Calculated properties

ThAs (Pm-3m), (110) surface
functional: PBE
WF: 3.19 eV

Mn<sub>3</sub>Ni<sub>4</sub>Sb<sub>3</sub> (Imm2)
functional: r2SCAN
computed bandgap energy: 0.00 eV

GaAlS<sub>3</sub> (R-3m)
functional: HSE06+D3
computed minimum direct energy gap: 2.94 eV
density: 3.35 g cm⁻³
decomposition energy ΔE<sub>d</sub> (compound minus competing phases): 29 meV atom⁻¹

HfNi<sub>2</sub>Si<sub>2</sub>(1 0 3) surface (I4/mmm)
functional: r2SCAN
r2SCAN-calculated energy of nondissociative adsorption of H<sub>2</sub>: -0.41 eV

N-doped Pd Σ11(113) grain boundary
functional: PBE
GB energy: 0.132 J m⁻²
energy change on solute segregation: -0.433 eV per solute
weakest-bound solute segregation energy: -0.433 eV
grain-boundary expansion e<sub>GB</sub>: 0.301 Å

Rb2CaMgCl6 (I4/m), gap: HSE06, wavelength: 589, thickness: 500
functional: r2SCAN with independent particles and HSE06's gap, at 589 nm
refractive index at 589 nm (for photon energies below the direct gap): 1.68
double refraction at 589 nm (if that is longer than the direct-gap wavelength): 0.003

B1 LaN
functional: PBE
density: 6.78 g cm⁻³
cohesion energy: 6.03 eV per atom
DOS at the Fermi level: 0.04 per eV per atom
experiment: density 6.85 g/cm³ (cubic, theoretical (fully dense) density), cohesive energy 6.26 eV per atom

Ba<sub>2</sub>Sc<sub>4</sub>Cu<sub>11</sub>(0001) surface (P-3m1)
functional: r2SCAN
E<sub>surf</sub>: 0.16 J m⁻²

NaBaP(10-11) surface (P-62m)
functional: r2SCAN+rVV10
remark: may be polar
E<sub>surf</sub>: 0.71 J m⁻²

AlB<sub>2</sub> (P6/mmm)
functional: r2SCAN
density: 3.18 g cm⁻³
decomposition energy ΔE<sub>d</sub> (compound minus competing phases): 18 meV atom⁻¹
cohesion energy: 5.37 eV per atom
DOS at the Fermi level: 0.12 per eV per atom
experiment: density 3.17 g/cm³ (hexagonal, X-ray density)

BaHg(1 1 1) surface (Pm-3m)
functional: PBE
E<sub>surf</sub>: 0.44 J m⁻²

KCdPO4 (Cc)
functional: r2SCAN
computed bandgap energy: 3.65 eV

wolframite-type MgWO<sub>4</sub> (P2/c)
functional: r2SCAN
average electron effective mass: 2.98 m0

Rb2NaGaF6:Cr³⁺ at 7 GPa
functional: VASP and PySCF (embedded CASSCF)
energy of the ²E state: 2.441 eV
Franck–Condon excitation energy of the ⁴T_2 state: 1.911 eV
Stokes shift of the quartet T<sub>2</sub> excited state: 0.291 eV
emission energy: 1.620 eV

4H-SiC, doped with 10^20.2 cm⁻³ Al, grown at 1970 °C with anion share 1
functional: HSE06 defect energies in mass action
log₁₀ of the hole density in cm⁻³: 19.21
decimal logarithm of the compensation charge density in cm⁻³: 17.42
base-10 logarithm of the equilibrium solubility in cm⁻³: 20.04
thermodynamic supersaturation: 0.133 eV

K2CuInCl6 (R3)
functional: rev-vdW-DF2
heat of formation: -1.48 eV per atom